Calculated properties

We ran r2SCAN+rVV10 on wurtzite Al0.67Sc0.33N with Be on 2.08% of the cation sites and O on 2.08% of the anion sites (zero stress, single Al31Sc16BeN47O SQS, monodomain state) (remark: this method missed its lab check) and found that its d33 piezoelectric coefficient is 22.9 pm/V, its d31 piezoelectric coefficient is -8.1 pm/V, its d15 piezoelectric coefficient is -2.2 pm/V and its effective piezoelectric coefficient d33,f of a clamped film along c is 12.62 pm/V. We ran r2SCAN+rVV10 on wurtzite-type AlN with yttrium substituted on 4.17% of the cation sites (zero stress, single Al46Y2N48 SQS, monodomain state) (remark: this method missed its lab check) and found that its d33 piezoelectric coefficient is 6.1 pm/V, its d31 piezoelectric coefficient is -2.5 pm/V, its d15 piezoelectric coefficient is -3.1 pm/V and its effective piezoelectric coefficient d33,f of a clamped film along c is 4.47 pm/V.